cubic CoBe₄Ga in No. 216 / DFT-r2SCAN / formation energy from the elements: -0.19 eV/atom
orthorhombic FeCoSi in No. 71 / DFT-r2SCAN / formation energy from the elements: -0.35 eV/atom
cubic Cs₂LaNpO₆ in No. 225 / DFT-r2SCAN / formation energy from the elements: -2.80 eV/atom
hexagonal Pd₃Bi in No. 194 / DFT-r2SCAN / formation energy from the elements: -0.21 eV/atom
VO in P3m1 / r2SCAN+U / formation energy from the elements: -2.02 eV/atom [measured: VO (face-centred cubic, Fm-3m): formation enthalpy = -431.8 kJ/mol (298 K)]
rhombohedral Cs₂U₃Si₂O₁₃ in No. 166 / DFT-r2SCAN / formation energy from the elements: -3.13 eV/atom
Cu2SiS3 in Imm2 / DFT-HSE06 / formation energy from the elements: -0.57 eV/atom
tetragonal KPt₄SiAs₂ in No. 123, spin-paired calculation / DFT-r2SCAN / formation energy from the elements: -0.61 eV/atom
hexagonal GdCuPb in No. 194 / DFT-r2SCAN / formation energy from the elements: -0.43 eV/atom
Yb2MnSe4 in Fd-3m / DFT-r2SCAN / formation energy from the elements: -1.58 eV/atom
monoclinic CaGe₃Se₄ in No. 6 / DFT-r2SCAN / formation energy from the elements: -0.69 eV/atom
perovskite LuNiO₃ in No. 62 / DFT-PBE / formation energy from the elements: -2.14 eV/atom
monoclinic TlCrF₄ in No. 15 / r2SCAN+U / formation energy from the elements: -2.73 eV/atom
orthorhombic WIrSi in No. 62 / DFT-PBE / formation energy from the elements: -0.37 eV/atom
Tl2CdSnS4 in Pmma / DFT-r2SCAN / formation energy from the elements: -0.56 eV/atom
orthorhombic BeClF in No. 36 / DFT-r2SCAN / formation energy from the elements: -2.57 eV/atom
monoclinic RbCu₂F₅ in No. 15 / DFT-r2SCAN / formation energy from the elements: -2.15 eV/atom
trigonal K₃Ti₂F₉ in No. 150 / r2SCAN+U / formation energy from the elements: -3.43 eV/atom
trigonal Li₃BrCl₂ in No. 164 / DFT-HSE06 / formation energy from the elements: -1.84 eV/atom
orthorhombic OsOCl₂ in No. 71 / r2SCAN+rVV10 / formation energy from the elements: -0.89 eV/atom
Hf2Mn4Si3 in Amm2 / DFT-r2SCAN / formation energy from the elements: -0.53 eV/atom
monoclinic BaNi₂TeO₈ in No. 12, spin-paired calculation / r2SCAN+U / formation energy from the elements: -1.23 eV/atom
trigonal Hg₂O in No. 151 / r2SCAN+rVV10 / formation energy from the elements: -0.27 eV/atom
tetragonal V₂Mn₄AlAs in No. 123 / DFT-r2SCAN / formation energy from the elements: -0.26 eV/atom